First-principles data

formula, symmetry, method, volume per atom [Å³ per atom]
ScCu2Ge2, I4/mmm, r2SCAN, 15.6